Simulation summary

compound, case, theory, remark, result
polar o-HfO₂ with 6.25% of the cations replaced by Gd and 1.56% of the O sites left vacant as compensation, "film orientation (111), biaxial strain +2%, one Hf₃₀Gd₂O₆₃ SQS, switching path: uniform, via Pbcm, oxygen through the cation planes", DFT-PBEsol, not checked against measurements, ferroelectric switching barrier 170.0 meV per formula unit; energy difference between the reversed and initial states at fixed dopant positions -2.3 meV per formula unit; half of the polarisation reversal 2P_s along the c-axis 70.2 μC cm⁻²
"Hf₀.₅Zr₀.₅O₂:(Al,Cl) in the polar Pca2₁ phase, 6.25% cation-site Al and 3.12% anion-site Cl", "σ = 0, one Hf₁₅Zr₁₅Al₂O₆₂Cl₂ SQS supercell, coherent polarization reversal with polar/spacer layer exchange", DFT-PBEsol, not checked against measurements, ferroelectric switching barrier 38.4 meV per formula unit; energy difference between the reversed and initial states at fixed dopant positions 29.7 meV per formula unit; half of the polarisation reversal 2P_s along the c-axis 37.2 μC cm⁻²
Cd-doped wurtzite ZnS with Cd on 8.33% of cation sites, "zero stress, single Zn₄₄Cd₄S₄₈ SQS, lowest-energy unconstrained switching path found, 48 f.u. reversed", r2SCAN+rVV10, not checked against measurements, ferroelectric switching barrier 84.0 meV per formula unit
polar o-Hf₀.₅Zr₀.₅O₂ with 3.12% of the cations replaced by Ba and 1.56% of the O sites left vacant as compensation, "(001) epitaxial film, 0% biaxial strain, alloy modeled by one Zr₁₆Hf₁₅BaO₆₃ SQS, polarization reversal of 32 formula units along the lowest path found without constraints", DFT (LDA), not checked against measurements; the path passes a structure below both polar states, ferroelectric switching barrier 28.4 meV per formula unit